Computed values

Q: What does HSE06 give for the (010) face of AlLaBa2Se5 (Cmc21) (top layer LaSe, then Se, from the bulk band edges)?
A: The IP is 5.53 eV.